CsKCa2As2 in P4mm, #99
functional: hybrid DFT (HSE06)
theoretical band gap: 1.86 eV

Si4Ge3Sn in Pmm2, #25, (010) in-plane biaxial strain of +4.5%, no out-of-plane cell relaxation
functional: DFT (r2SCAN)
remark: doubtful: the gap is so narrow that the bands may be crossed or inverted
theoretical band gap: 0.14 eV

Mg4TiSnO8 in P-1, #2
functional: hybrid DFT (HSE06)
theoretical band gap: 4.29 eV

MgZrCu in P4/nmm, #129
functional: rev-vdW-DF2
theoretical band gap: 0.00 eV

VMo3S7Se in Cm, -3% uniaxial strain along [001]
functional: MGGAC
theoretical band gap: 0.00 eV

La3Cu in Pnma, #62, +1.5% biaxial strain parallel to (001)
functional: DFT (r2SCAN)
theoretical band gap: 0.00 eV

MoCo4Al5 in P4/mmm, -2.4% biaxial strain in the (001) plane
functional: HSE03
theoretical band gap: 0.00 eV

Rh2Pd3Pt3 in C222, #21
functional: PBEsol+SOC
theoretical band gap: 0.00 eV